First-principles data

| Compound | Symmetry | System | Method | Formation energy from the elements [eV per atom] | observed |
|---|---|---|---|---|---|
| chalcopyrite AlCuTe2 | - | - | r²SCAN | -0.42 | - |
| NiSi2 | Fm-3m | - | r²SCAN | -0.35 | formation enthalpy -92.9 kJ/mol (298 K) |
| TaNiO4 | I4_1md | - | r2SCAN+U | -2.21 | - |
| InSbS3 | Pnma | - | r2SCAN+rVV10 | -0.52 | - |
| MoO2 | I4/m | - | r2SCAN+U | -1.80 | MoO2 (P21/c): formation enthalpy -139.5 kcal/mol (298 K) |
| SnSr10RbSb9 | Iba2 | - | r2SCAN+rVV10 | -1.14 | - |
| Sc8O7N | R-3m | - | r²SCAN | -3.03 | - |
| CdPdAs | I4/mmm | - | r²SCAN | -0.32 | - |
| Ca4CrIrV2O12 | P-1 | - | r2SCAN+U | -2.66 | - |
| Ti4Hg3BaO12 | Im-3 | - | r2SCANh | -2.43 | - |
| Cu2LuLi2Te4 | C2/m | - | r2SCAN+D4 | -0.85 | - |
| h-MgO | - | spin polarisation off | r²SCAN | -2.91 | MgO (Fm-3m): formation enthalpy -602 kJ/mol (298 K) |
| NaSi3As3 | Pbam | - | r2SCAN+rVV10 | -0.26 | - |
| CaYSbS | R3m | - | rev-vdW-DF2 | -1.64 | - |
| NiCo2Mn3 | P-3m1 | - | r²SCAN | -0.20 | - |
| Au4Ge3 | I41/amd | - | r²SCAN | 0.12 | - |
| VO2 | P4/nmm | - | r2SCAN+D4 | -2.55 | VO2 (P21/c): formation enthalpy -172 kcal/mol (298 K) |
| Al2Ga2Sb3As | P-4m2 | - | r2SCANh | -0.35 | - |
| PbSr2RaTe4 | Pmmm | - | r²SCAN | -1.61 | - |
| YSiF | Cmcm | - | vdW-DF-cx | -2.23 | - |
| RuS2 | Pbca | - | r²SCAN | -0.68 | RuS2 (Pa-3): formation enthalpy -48.1 kcal/mol (298 K) |
| ZrHfCl8 | C2 | - | r2SCAN+rVV10 | -2.13 | - |
| CsCl-type MgPd | Pm-3m | no spin | r2SCAN+rVV10 | -0.70 | - |
| Zr5HfN8 | R-3m | - | r²SCAN | -1.78 | - |
| KNbS2 | P63/mmc | - | r2SCAN+rVV10 | -1.42 | - |
| Li2RbI2Br | P-4m2 | - | r2SCAN+rVV10 | -1.59 | - |
| Mo6ReIr | Pm-3 | - | r²SCAN | -0.06 | - |
| PtSe | P4_2/mbc | - | HSE06 | -0.48 | - |
| AlTiHfB6 | P-6m2 | - | r2SCAN+rVV10 | -0.70 | - |
| Hf5N4 | I4/m | - | r²SCAN | -1.70 | - |
| SnInTe2 | P4/mmm | - | r2SCAN+rVV10 | -0.32 | - |
| Al4Mn3Ge2 | Fdd2 | - | r²SCAN | -0.13 | - |